Calculations on RbNaPb2Br6 (P4/mmm, #123) with SevenNet-l3i5 (machine-learned potential) yield a formation energy of -1.21 eV/atom.
Calculations on CdSiO3 (cadmium metasilicate) (Cm, #8) with SevenNet-0 (machine-learned potential) yield a formation energy of -1.87 eV/atom. When CdSiO3 (phase not stated) is measured, the formation enthalpy is -1189 kJ/mol (298 K).
With SevenNet-0 (machine-learned potential), we obtain for CuGe2SnO5 (P3m1, #156) (remark: doubtful: it includes the strain energy of another functional's geometry) a formation energy of -0.99 eV/atom.
With PBEsol, we obtain for Y4As2Se3 (P-6m2, #187) a formation energy of -1.44 eV/atom.
Calculations on Sn5C3 (P-43m, #215) with LDA yield a formation energy of 1.02 eV/atom.
With PET-MAD-S 1.6+D3(BJ) (machine-learned potential), we obtain for ScAlN2 (I-42d, #122) a formation energy of -1.74 eV/atom.
With r2SCAN, we obtain for MgSnO3 (R32) a formation energy of -2.34 eV/atom.
Calculations on antiperovskite Fe3AlC with PET-OMat-S (machine-learned potential) yield a formation energy of -0.20 eV/atom.